DFT results

formula; symmetry; case; method; remark; result
orthorhombic IrPTe; Pbca; (001) face, t_film = 6.1 Å; r2SCAN+SOC; doubtful: it includes the strain energy of another functional's geometry; specific surface energy 0.67 J m⁻²
trigonal IrLa₂; P3̄m1; (101̄0) face, t_film = 14.6 Å; WC; -; near-Fermi-level density of states (DOS, window half-width ≈ 0.2 eV) 1.006 states/eV per atom
γ-manganese(IV) oxide; C2/m; (001) face, t_film = 19.6 Å; HISS; not the ground state; valence band maximum below the vacuum level 9.30 eV
cubic GaNiMnNb; F4̄3m; -; DFT-PBEsol; -; near-Fermi-level density of states (DOS, window half-width ≈ 0.4 eV) 0.876 states/eV per atom